Calculated properties

compound & case & method & remark & host-band free-carrier count per dopant \\
\hline
α-Ga2O3 (R-3c) with Al on 1.56% of the Ga sites (6.5×10²⁰ cm⁻³) & periodic array of neutral dopants, at the undoped r2SCAN lattice, no spin-orbit coupling & TASK on r²SCAN geometries & not checked against measurements & 0.00 \\
γ-InSe (R3m) with Sn on 3.12% of the In sites (5.3×10²⁰ cm⁻³) & bulk layered crystal, periodic array of neutral dopants, site beside 3 Se and 1 In (in its layer's upper half, along z), at the undoped r2SCAN+rVV10 lattice, site symmetry m, no spin-orbit coupling & LAK on r²SCAN+rVV10 geometries & not checked against measurements; another form is close in energy, and other methods may prefer it; one dopant per cell can't show mixed charge states & 0.00 \\
diamond-structure Si (Fd-3m) in which Mn replaces 0.781% of the atoms (N_Mn = 3.9×10²⁰ cm⁻³) & non-SOC calculation, ordered array of neutral impurities, host at its undoped r2SCAN lattice constants & LAK on r²SCAN geometries & not checked against measurements; one dopant per cell can't show mixed charge states & 0.00 \\
substitutionally Ge-doped InAlP$_2$ (P-4m2, 3.12% of P sites, 6.8×10²⁰ cm⁻³) & periodically doped ordered alloy, neutral impurities, r2SCAN cell parameters from before doping, excluding SOC & DFT-r2SCAN & not checked against measurements; one dopant per cell can't show mixed charge states & 0.00 \\
Tl-substituted InP (F-43m, 3.12% Tl occupancy on the In site, 6.1×10²⁰ cm⁻³) & periodic dopant array, charge state q = 0, cell fixed to the undoped r2SCAN+rVV10 lattice, no SOC & TASK on r²SCAN geometries & not checked against measurements & 0.00 \\
4H-SiC (P63mc) with Tl on 1.56% of the C sites (7.6×10²⁰ cm⁻³) & periodic array of neutral dopants, site beside 4 Si (hexagonal), at the undoped r2SCAN lattice, site symmetry 3m, no spin-orbit coupling & DFT-r2SCAN & not checked against measurements; another form is close in energy, and other methods may prefer it; one dopant per cell can't show mixed charge states & 0.00 \\
arsenic-doped In$_2$O$_3$ (Ia-3) containing 9.5×10²⁰ cm⁻³ of substitutional As_In (3.12% of that sublattice) & dopants: neutral and periodic, site neighbors: 6 O, lattice: undoped r2SCAN, site symmetry: 1, SOC: off & HSE06 on r²SCAN geometries & not checked against measurements; another form is close in energy, and other methods may prefer it; one dopant per cell can't show mixed charge states & 0.00 \\
Mg-doped 3C-SiC (F-43m, 7.6×10²⁰ cm⁻³, 1.56% of Si sites substituted) & non-SOC calculation, ordered array of neutral impurities, host at its undoped r2SCAN lattice constants & DFT-r2SCAN & not checked against measurements; one dopant per cell can't show mixed charge states & 0.00 \\
AlN:Te (P63mc, [Te] = 3.0×10²¹ cm⁻³, 6.25% of N sites) & non-SOC calculation, ordered array of neutral impurities, host at its undoped r2SCAN lattice constants & DFT-r2SCAN & not checked against measurements; the structure may be peculiar to so small a cell; one dopant per cell can't show mixed charge states & 0.00 \\
ZnO:Mn (P63mc, [Mn] = 1.2×10²¹ cm⁻³, 2.78% of Zn sites) & non-SOC calculation, ordered array of neutral impurities, host at its undoped r2SCAN lattice constants & LAK on r²SCAN geometries & not checked against measurements; one dopant per cell can't show mixed charge states & 0.00 \\
diamond (Fd-3m) with 0.781% of the C atoms replaced by Sn (1.4×10²¹ cm⁻³) & non-SOC calculation, ordered array of neutral impurities, host at its undoped r2SCAN lattice constants & TASK on r²SCAN geometries & not checked against measurements & 0.00 \\
4H-SiC (P63mc) at a substitutional Bi doping level of 3.8×10²⁰/cm³ (0.781% of Si lattice sites) & periodically repeated neutral dopants, k site coordinated by 4 C, r2SCAN lattice constants of the pristine host, site symmetry 3m, no SOC & DFT-r2SCAN & not checked against measurements; another form is close in energy, and other methods may prefer it; one dopant per cell can't show mixed charge states & 0.00 \\
Zn$_2$SnO$_4$ (P$_{4122}$) doped with 3.1×10^21 cm^-3 Mo on Sn sites (25% substitution) & non-SOC calculation, ordered array of neutral impurities, host at its undoped r2SCAN lattice constants & TASK on r²SCAN geometries & not checked against measurements; one dopant per cell can't show mixed charge states & 0.00 \\
MgZnO$_2$:Sn (space group Pmc2₁) with Sn substituting 12.5% of Zn, [Sn_Zn] = 2.6×10²¹ cm⁻³ & periodically doped ordered alloy, neutral impurities, r2SCAN cell parameters from before doping, excluding SOC & LAK on r²SCAN geometries & not checked against measurements; the host is distorted throughout the cell; one dopant per cell can't show mixed charge states & 0.00 \\
Y-substituted GaAs (F-43m, 3.12% Y occupancy on the Ga site, 6.9×10²⁰ cm⁻³) & non-SOC calculation, ordered array of neutral impurities, host at its undoped r2SCAN lattice constants & LAK on r²SCAN geometries & not checked against measurements & 0.00 \\
Si$_3$Ge (P-4m2) doped with nitrogen to 3.8×10²⁰ cm⁻³ (3.12% of the germanium sites) & ordered alloy, periodic neutral dopants, undoped r2SCAN lattice parameters, site sym. m, w/o SOC & TASK on r²SCAN geometries & not checked against measurements; another form is close in energy, and other methods may prefer it; one dopant per cell can't show mixed charge states & 0.00 \\
Zn$_2$SnO$_4$ (P$_{4122}$) doped with 1.5×10^21 cm^-3 Zr on Sn sites (12.5% substitution) & non-SOC calculation, ordered array of neutral impurities, host at its undoped r2SCAN lattice constants & DFT-r2SCAN & not checked against measurements & 0.00 \\